DFT results

## Ag₂HgSiSeS₃ (Cm, No. 8), (111) slab
r2SCAN+rVV10 results
semilocal electron affinity: 5.01 eV
semilocal ionisation energy: 5.75 eV

## La₃SbO₇ (Cmcm, No. 63), (101) slab
r2SCAN+rVV10 results
semilocal electron affinity: 2.36 eV
semilocal ionisation energy: 6.02 eV

## cadmium cyanamide (R3̄m, No. 166), (011̄2) slab
r2SCAN+rVV10 results
semilocal electron affinity: 2.50 eV
semilocal ionisation energy: 5.25 eV

## delta′-strontium metasilicate, (100) slab
r2SCAN+rVV10 results
remark: about 1.7 eV less on a face of like energy
semilocal electron affinity: 1.84 eV
semilocal ionisation energy: 7.31 eV

## ZnIn₂SnO₆ (R3, No. 146), (112̄0) slab
r2SCAN+rVV10 results
remark: from the mean of two faces 0.4 eV apart; about 0.8 eV less on a face of like energy; a learned potential puts a cut that couldn't be used 0.25 J/m² lower
semilocal electron affinity: 5.68 eV
semilocal ionisation energy: 7.56 eV

## AlSiCN (P3m1, No. 156), (112̄0) slab
r2SCAN+rVV10 results
semilocal electron affinity: 1.98 eV
semilocal ionisation energy: 5.81 eV

## hexagonal gallium telluride, (0001) slab
r2SCAN+rVV10 results
semilocal electron affinity: 4.21 eV
semilocal ionisation energy: 4.42 eV
observed: GaTe (C2/m): ionisation energy = 4.95 eV

## BaBe(AsO₄)F (Cc, No. 9), (010) slab
r2SCAN+rVV10 results
semilocal electron affinity: 2.41 eV
semilocal ionisation energy: 7.85 eV

## Nd₃FeO₆ (Cmc2₁, No. 36), (110) slab
r²SCAN results
remark: 4f levels left out
semilocal electron affinity: 2.06 eV
semilocal ionisation energy: 4.62 eV

## β-sodium aluminate, (100) slab
r2SCAN+rVV10 results
remark: about 0.5 eV less on a face of like energy
semilocal electron affinity: 1.81 eV
semilocal ionisation energy: 6.42 eV

## Sc₃AlO₆ (R3̄, No. 148), (213̄4) slab
r²SCAN results
semilocal electron affinity: 1.31 eV
semilocal ionisation energy: 6.29 eV

## CdGa4Sb4Se (R3m), (01-120) surface
r2SCAN+rVV10 results
semilocal electron affinity: 4.26 eV
semilocal ionisation energy: 4.72 eV